Computed values

r2SCAN+U+rVV10 gives the (21-30) surface of rubidium nickel tribromide (RbNiBr3) [P63/mmc] (terminated by a half layer of Br over Br (out of RbBr), Rb (out of RbBr), a half layer of Br, 2 Ni, 2 Br, RbBr, RbBr, 2 Br and 2 Ni, from the bulk band edges) an E_vac − E_VBM of 6.64 eV. r2SCAN+rVV10 predicts that the (010) surface of NaBr·2H2O [P21/c] (ending in H over O, from the bulk band edges) has an E_vac − E_VBM of 6.80 eV. hybrid DFT (HSE06) gives the (60-1) surface of SrAs2O4 [C2] (terminated by As (out of SrAsO) over O, AsO, O, SrAsO, O, AsO, O, SrO (out of SrAsO) and SrAsO, from the bulk band edges) an E_vac − E_VBM of 6.75 eV. hybrid DFT (HSE06) predicts that the (0001) surface of PdBaTe [P63/mmc] (terminated by a half layer of Ba over PdTe, from the bulk band edges) (remark: The ionisation energy lies outside the usual range, so it may be wrong) has an E_vac − E_VBM of 1.26 eV. hybrid DFT (HSE06) predicts that the (111) surface of sulvanite-type copper vanadium telluride (terminated by V over 4 Te, from the bulk band edges) has an E_vac − E_VBM of 4.28 eV. r2SCAN+rVV10 gives the (102) surface of SnCdAg2Se4 [I-42m] (terminated by SnCdAg2Se4 over SnCdAg2Se4, from the bulk band edges) an E_vac − E_VBM of 5.60 eV. hybrid DFT (HSE06) gives the (001) surface of Ta2La3N5S2 [I4/mmm] (terminated by S over La, from the bulk band edges) an E_vac − E_VBM of 5.65 eV. r2SCAN+U predicts that the (100) surface of Na3CoO3 [P-1] (ending in Na over Na and 2 O, from the bulk band edges) has an E_vac − E_VBM of 3.00 eV. hybrid DFT (HSE06) gives the (001) surface of AgNa2As [Cmcm] (terminated by a half layer of Na2As over Ag, from the bulk band edges) an E_vac − E_VBM of 3.73 eV. r2SCAN+rVV10 gives the (001) surface of Ag2SiTe3 [P21/c] (terminated by Ag over Te, from the bulk band edges) an E_vac − E_VBM of 4.92 eV. hybrid DFT (HSE06) predicts that the (10-10) surface of NiLa6Ge2S14 [P3] (terminated by S over S and La, from the bulk band edges) has an E_vac − E_VBM of 6.35 eV. hybrid DFT (HSE06) predicts that the (101) surface of RuNiHf2Sb2 [I-42d] (terminated by a half layer of HfSb over Ru, HfSb and Ni, from the bulk band edges) has an E_vac − E_VBM of 4.18 eV.